Simulation summary

formula  symmetry  system  theory  result  observed
tetragonal In1 N2 Zn1  I4̄2d, tetragonal  -  G₀W₀@r2SCAN  reduction in band dispersion at E_F by G₀W₀ corrections to r²SCAN 7 %; width of the occupied bands in r²SCAN-based single-shot GW 6.35 eV; G_0W_0(r²SCAN) QP spectral weight Z at the Fermi energy 0.60  -
hexagonal HfB₂  -  -  r2SCAN  calculated band gap E_g 0.0 eV  band gap 0 eV (a metal, no gap)
NaTl2ScF6  Fm-3m  -  r2SCAN, harmonic  one-dimensional root-mean-square displacement of fluorine at 298 K from r2SCAN 0.171 Å  -
CaCd(CN2)2  R-3m  temperature: 300  PET-OMAD, anharmonic (SCPH), on a structure that the potential relaxed and DFT didn't  lowest static phonon frequency in the supercell at 300 K (SCPH, machine-learned potential) 23 1/cm; lowest static phonon frequency among unit-cell-doubling modes at 300 K from SCPH using a machine-learning interatomic potential 23 1/cm; lowest static optical phonon frequency at Γ, if that mode is polar (SCPH, ML potential, 300 K) 41 1/cm; degree of anharmonicity at 300 K with zero-point vibrations included (SCPH, ML potential) 0.25; vibrational free energy F_vib at T = 300 K (SCPH, ML potential) 67.6 meV atom⁻¹; lowest temperature of dynamical stability from SCPH with an MLIP 0.0 K  -
TlBiSe2  R-3m  -  r2SCAN+rVV10  crystal density 7.99 g cm⁻³; energy relative to competing phases 14 meV atom⁻¹; cohesive energy of the solid 3.07 eV/atom  -
LiHoS2  Fd-3m  -  r2SCAN+rVV10  average volume per atom 20 Å^3/atom  -
monoclinic Cs1 La2 O8 Rb1 Si2  P2₁, monoclinic  -  r2SCAN  magnetic moment 0.0 Bohr magnetons per atom  -
rhombohedral As1 Ga1 Ge1 Lu2 O2 Zn1  R3m, rhombohedral  -  r2SCAN  incompressibility 97 GPa  -